DFT results

| Compound | System | Method | Remark | Lower bound of log10 of the TiN(100)-to-SiO2 uptake-rate ratio at 250 °C | Upper-bound log10 uptake-rate ratio TiN(100)/SiO2 at 250 °C |
|---|---|---|---|---|---|
| bare TiN(100) versus amorphous SiO2 with 4.1 OH per nm² | initial uptake of WF6 after the inhibitor (dimethylamino)trimethylsilane (100 Pa; a layer with a one-molecule gap in each cell wherever it stays), partial pressure of the precursor: 10 Pa | transition-state theory on rev-vdW-DF2//r²SCAN+rVV10 (no better than guessing on published processes) | this method missed its lab check on sticking probabilities; first steps on ideal surfaces, not a film's selectivity; one patch of a glass that a learned potential made; the limits are for a further step that takes 1 s or no time; the slab has a lower form; this approach missed its lab check on selectivity | 10.0 | 12.1 |